Calculated properties

formula & case & functional & result \\
\hline
monoanion [Cu(CH2N5)(OH)]⁻ in water solution & linear, singlet, ligand bound by 1 ring N; ligand, in any protonation state: 5-aminotetrazolate & B3LYP-D4/C-PCM with no outer waters & bond length from Cu to the ligand's ring N 1.880 Å; bond length from Cu to hydroxide 1.845 Å \\
[Cu(C2H3N3)(H2O)2]+ in aqueous media & T-shaped, singlet, ligand bound by 1 ring N, protonated at ring N; ligand, in any protonation state: 1,2,3-triazole & B3LYP-D4/C-PCM with no outer waters & bond length from Cu to the ligand's ring N 1.917 Å; shortest bond length from Cu to water 1.960 Å; longest bond length from Cu to water 2.338 Å \\